Calculated properties

| compound | symmetry | system | functional | remark | maximum zone-center phonon frequency (no LO-TO splitting) [cm⁻¹] |
|---|---|---|---|---|---|
| CsRbGeCl4 | I4mm | under uniaxial strain of +2% in the [110] direction, other dimensions fixed | r2SCAN meta-GGA | without LO-TO splitting | 210 |